First-principles data

With ωB97M-V//ωB97X-D3(BJ), we obtain for gaseous Ir(SiClF2)Cl2 a ground-state spin multiplicity (2S+1) of 3.
Calculations on gaseous Mn(EtCp)(OH)⁺ (cation of: (ethylcyclopentadienyl)(hydroxo)manganese) with ωB97M-V//ωB97X-D3(BJ) yield a multiplicity of the electronic ground state of 5.
With ωB97M-V//ωB97X-D3(BJ), we obtain for gaseous W(SiBrCl2)Br4 a ground-state spin multiplicity (2S+1) of 2.
Calculations on gaseous MoH2(cyclo[C(CHCH3)CHCHCHCH])(EtCp) with ωB97M-V//ωB97X-D3(BJ) yield a ground-state spin multiplicity (2S+1) of 2.
With ωB97M-V//ωB97X-D3(BJ), we obtain for gaseous W(OOH)Br4 a ground-state spin multiplicity (2S+1) of 2.
With ωB97M-V//ωB97X-D3(BJ), we obtain for gaseous Ni(CH3CH(CH3)O)(tmeda)Cl (tmeda: tetramethylethylenediamine) a ground-state spin multiplicity (2S+1) of 3.
With ωB97M-V//ωB97X-D3(BJ), we obtain for gaseous Mo(CH3O)I3 a ground-state spin multiplicity (2S+1) of 3.
With ωB97M-V//ωB97X-D3(BJ), we obtain for gaseous Cu(thd)2⁻ (anion of: bis(2,2,6,6-tetramethyl-3,5-heptanedionato)copper) a multiplicity of the electronic ground state of 1.
Calculations on gaseous V(SMe)4⁺ (cation of: tetrakis(methanethiolato)vanadium) with ωB97M-V//ωB97X-D3(BJ) yield a multiplicity of the electronic ground state of 1.
With ωB97M-V//ωB97X-D3(BJ), we obtain for gaseous Ni(allyl)(hfac)⁻ (anion of: (allyl)(hexafluoroacetylacetonato)nickel) a multiplicity of the electronic ground state of 2.
With ωB97M-V//ωB97X-D3(BJ), we obtain for gaseous Mo(NH2)3Cl a ground-state spin multiplicity (2S+1) of 3.